Computed values

amorphous SiO<sub>2</sub> with a surface OH density of 4.1 nm⁻², etch step (*O)Si(OH)3 + H2O(g) → *OH + Si(OH)4(g) (H2O breaking the last Si-O back bond; once the site has reacted with 2 H2O), at the Si that starts bonded to O at 1.61, O at 1.61, O at 1.63 and O at 1.65 Å, whose 1.63 Å bond breaks, 1.45 nm² cell | transition-state theory on r²SCAN+rVV10 (remark: this method missed its lab check on barriers; one patch of a glass that a learned potential made; one site of one small amorphous model; the surface is metastable, as it has a lower form) | log10 of the reaction rate per free site in s⁻¹ from the gas phase at 1 Torr and 250 °C: -5.9 | log10 of the reaction rate per free site in s⁻¹ from the gas phase at 1 Torr and 600 °C: -2.6 | log₁₀[k(25 °C)/s⁻¹] for reaction from the adsorbed complex: -12.8 | log₁₀[k(250 °C)/s⁻¹] for reaction from the adsorbed complex: -2.3 | log₁₀[k(600 °C)/s⁻¹] for reaction from the adsorbed complex: 3.2